Simulation summary

formula; system; theory; remark; infrared intensity per cell for polarization perpendicular to the surface [km/mol]
low-cristobalite SiO2(101) (single-silanol coverage: 4.9 nm⁻²); band of the antisymmetric Si-O stretch of O bonded to two Si (one mode per cell) at the reacting site before the step O-SiMe3* + ZrCp(NMe2)3 → O-Zr(C5H5)(NMe2)2* + SiMe3(NMe2) (earlier: SiMe3(NMe2) binds at O-H and loses NMe2 as HNMe2), simulation cell of 1.6 nm²; rev-vdW-DF2; not checked against measurements; 300